Crystal; Symmetry; Case; Theory; Remark; Substitution energy [eV]
MgZnO₂; Pmma, no. 51; Ga-for-Zn substitution (site 1 of 2), sublattice concentration 1/8; optB86b-vdW; doubtful: it includes the strain energy of another functional's geometry; 1.23
In₂Te₃; Cm, no. 8; Se-for-Te substitution (3-fold site), sublattice concentration 1/21; DFT (PBEsol); -; -0.32